trimolybdenum silicide (Pm-3n), lanthanum impurity atoms dissolved, chemical potentials bounded by the elemental phases or spontaneous vacancy formation, competing compounds not considered / RPBE on r2SCAN geometries (remark: the same calculation in r2SCAN missed its lab check) / activation energy for Mo-vacancy-mediated diffusion at equilibrium under Mo-rich conditions, referenced to the most stable site: 3.70 eV / Si-rich equilibrium activation enthalpy of diffusion via V_Mo, with its most stable site as the zero of energy: 3.29 eV